First-principles data

gas-phase dissociation Ge(OH)(OtBu) → Ge(OtBu) + OH; PBE0-D3(BJ)//ωB97X-D3(BJ) (remark: not checked against measurements); D_0: 4.37 eV
the gas-phase dissociation FeBr2 → FeBr + Br; CCSD(T)//ωB97X-D3(BJ) (remark: not checked against measurements; a ground state's spin is unsure); D_0: 4.07 eV
gas-phase dissociation RhCp(C2H4)(CO) → RhCp(C2H4) + CO; r2SCAN-D4//ωB97X-D3(BJ) (remark: not checked against measurements); D_0: 2.44 eV
the gas-phase dissociation RhH(CO) → RhH + CO; PBE0-D3(BJ)//ωB97X-D3(BJ) (remark: not checked against measurements); D_0: 2.09 eV
gas-phase dissociation MoCl5(SMe) → MoCl5 + SMe; B2GP-PLYP-D3(BJ)//ωB97X-D3(BJ) (remark: not checked against measurements); D_0: 0.83 eV
gas-phase bond fission of NbFCl yielding NbF + Cl; ωB97M-V//ωB97X-D3(BJ) (remark: not checked against measurements); D_0: 5.09 eV
gas-phase bond fission of GeFCl yielding GeF + Cl; B2GP-PLYP-D3(BJ)//ωB97X-D3(BJ) (remark: not checked against measurements); D_0: 4.19 eV
the gas-phase dissociation FeCpMe(CO) → FeCp(CO) + CH3; r2SCAN-D4//ωB97X-D3(BJ) (remark: not checked against measurements); D_0: 1.87 eV